Al-site Ti in zinc-blende AlAs [F4̄3m] (lowest-energy structure taken separately for each charge) was studied in r²SCAN (remark: not checked against measurements), where its lowest principal value of the elastic dipole (positive if it expands the crystal) (charge 0) equals 2.1 eV, its middle principal value of the elastic dipole (positive if it expands the crystal) (charge 0) equals 2.1 eV and its highest principal value of the elastic dipole (positive if it expands the crystal) (charge 0) equals 3.6 eV.

An O atom (bonded to 1 In, 1 Ga and 1 Zn; 3.78 Å from the defect) at an O vacancy holding one H (charge +1; as H on metal; the missing O was bonded to 3 In and 1 Zn; nearest metals In at 2.2 Å, In at 2.5 Å, Zn at 2.5 Å, In at 2.5 Å and In at 3.0 Å) in a-In–Ga–Zn–O with cation ratio In:Ga:Zn = 1:3:6 was studied in r²SCAN (remark: not checked against measurements; a learned potential made the glass; without the cell's charged background, about 0.2 eV higher per unit of positive charge; with the core hole its sign may differ), where its initial-state O 1s binding-energy shift (relative to its element's mean in the defect-free film) equals 0.18 eV and its initial-state O 1s binding-energy shift (relative to the same atom without the defect) equals -0.07 eV.

Within DD-PBE0 on HSE06 geometries, Al-site Li complexed with Al-site Sc in wurtzite AlN [P6₃mc] (charge -1, spin 1/2, about Cs symmetry, nucleus: Li with 4 N at 1.95 to 2.29 Å, part of the defect, 2.29 Å from the atom with the most spin) is found to have an isotropic ⁷Li hyperfine coupling a of -7.48 MHz, an axial ⁷Li hyperfine coupling b (A∥ = a + 2b) of 2.60 MHz, a quadrupole coupling eQVzz/h of ⁷Li of -0.39 MHz and a net spin on the atom (in its Voronoi cell) of 0.017 electrons.

Within r²SCAN ΔSCF on r²SCAN+rVV10 geometries, an N atom (bonded to 2 C and Si, and to Cu of the surface) of intact adsorbed SiH2(NMe2)2 on uncovered (111) face of copper (1.14 nm⁻² coverage) (remark: its lab check passed, but had no case like this) is found to have a core-level N 1s binding energy (from the Fermi level, calibrated to one measured line) of 398.90 eV.

A neutral Al atom on Ge's site in chlorine-passivated germanium (001) surface with 2×1 periodicity (slab model with a 1.28 nm² lateral cell) was studied in r²SCAN+rVV10, where its mean length of the Al atom's bonds to the host (in the sixth atomic layer) equals 2.45 Å, its mean length of the Al atom's bonds to the host (in the ninth atomic layer) equals 2.45 Å and its mean length of the Al atom's bonds to the host (in the top atomic layer, without that site's Cl) equals 2.45 Å.

(Nd, Ta) co-doped rutile TiO₂ with 1 Nd and 1 Ta on Ti sites in 16 formula units (most stable ordering identified (Cm), optimized at zero stress) was studied in r²SCAN+rVV10 (remark: not checked against measurements; the rutile cell is partly reconstructed; the rutile cell can't hold a distortion that may lower it; 4f levels left out), where its share of O in the valence band edge equals 0.97, its share of Ti in the conduction band edge equals 0.87, its share of O in the conduction band edge equals 0.07 and its share of Ta in the conduction band edge equals 0.06.

The reaction Si-C + HCl → Si-Cl + H-C of one molecule with one Si-C bond in hydrogen-free silicon oxycarbide glass with 9 atomic percent carbon (simulated as Si₄₂C₁₀O₆₄) (product, representative 1.89 Å bond, attacked Si with 3 O + 1 C neighbours, leaving C with 4 Si neighbours at 107°, 114° and 117° to the bond) was studied in r²SCAN+rVV10 (remark: the glass is a bond-switching model), where its distance from the attacked Si to the leaving C equals 3.10 Å, its distance from the attacked Si to the molecule's Cl equals 2.12 Å, its distance from the molecule's Cl to the transferred H equals 2.43 Å and its distance from the leaving C to the transferred H equals 1.08 Å.

Within r²SCAN ΔSCF, a Zn atom (neighbours O at 1.95, 1.96, 1.99 and 2.05 Å; nearest metal Ga at 2.99 Å) in a-In–Ga–Zn–O with cation ratio In:Ga:Zn = 2:3:1 (defect-free, melt-quenched sample 7) (remark: not checked against measurements; a learned potential made the glass) is found to have a core-level Zn 2p binding-energy shift (relative to its element's mean in the defect-free film) of -0.05 eV.

Within rev-vdW-DF2, CH3OH adsorbed on Mo(321) precovered with 1.8 acac per nm² (1.67 nm² cell, acac: acetylacetonate) (remark: the layer has a lower arrangement that the search missed) is found to have a net Bader charge on the adsorbate of -0.05 e, a work function change on adsorption of -0.30 eV and a highest harmonic wavenumber of the adsorbate of 3076 cm-1.

Within r²SCAN+rVV10, perovskite-phase BaTiO₃ with 1 zinc and 2 tantalum co-substituted for titanium in every 8 formula units (most stable ordering identified (Cm), optimized at zero stress) (remark: not checked against measurements) is found to have a computed band gap of 2.2 eV.

O-site N complexed with O-site N in C-type Y₂O₃ (charge +3, spin 1/2, about C1 symmetry, nucleus: O with 4 Y at 2.28 to 2.31 Å, 3.66 Å from the atom with the most spin) was studied in DD-PBE0 on HSE06 geometries, where its isotropic ¹⁷O hyperfine coupling a equals -3.86 MHz, its axial ¹⁷O hyperfine coupling b (A∥ = a + 2b) equals -2.42 MHz, its quadrupole coupling eQVzz/h of ¹⁷O equals 0.91 MHz and its net spin on the atom (in its Voronoi cell) equals 0.014 electrons.

the gas-phase dissociative electron attachment e⁻ + BCl2(NiPr2) → BCl2⁻ + NiPr2 was studied in r²SCAN-D4//ωB97X-D3(BJ) (remark: not checked against measurements), where its thermochemical threshold energy at 0 K equals 3.70 eV.

Within one-shot HSE06 on r²SCAN+rVV10 orbitals and geometries, a Pca2_1 Hf₀.₅Zr₀.₅O₂ (001) slab in vacuum (6 cation layers) (P along c, Hf and Zr in alternate planes, 1×2 periodicity, 2 OH⁻ on the positive polar surface and 2 H⁺ on the negative polar surface, doping 1 Ba_Hf and 1 V_O per 53 Å², dopant sites in the top cation layer of the negative polar surface) (remark: not checked against measurements) is found to have a solution energy (taking up rock-salt BaO and giving off monoclinic HfO2) of -2.135 eV per Ba.

Zn on Al's site near the interface of amorphous Al2O3 on amorphous In3GaZn2O8 (1.3 Å into the amorphous Al2O3 from interface 1, at a site bonded to 4 O) was studied in TASK (remark: one site in one model; a metastable level in HSE06; the glass itself may hold the carrier; the same calculation in HSE06 missed its lab check), where its transition level above valence band of amorphous In3GaZn2O8 (0/-1) equals 0.12 eV.

Within r²SCAN+rVV10 with HSE06 band edges, Te-site Se in Bi₃SbTe₆ [R3̄m] (ordered alloy, Wyckoff position 3a, coordinated by 6 Bi at an average distance of 3.26 Å, chemical potentials referenced to the elemental phases) (remark: not checked against measurements) is found to have a formation energy with Fermi level in mid gap of -0.27 eV and a most stable charge with Fermi level in mid gap of 0.00 e.

Within r²SCAN+rVV10, a freestanding (111)-oriented cubic fluorite CeO₂ (Fm-3m) film 5 cation layers thick (HF adsorbed on both faces, 3 per 51 Å² on each) (remark: not checked against measurements) is found to have a mean bond length of F bound to 1 cation (at the surface) of 2.14 Å, a mean Bader charge of F bound to 1 cation (at the surface) of -0.70 e, a mean bond length of F bound to 3 cations (at the surface) of 2.41 Å, a mean Bader charge of F bound to 3 cations (at the surface) of -0.76 e, a mean bond length of O bound to 3 cations (at the surface) of 2.25 Å and a mean Bader charge of O bound to 3 cations (at the surface) of -1.12 e.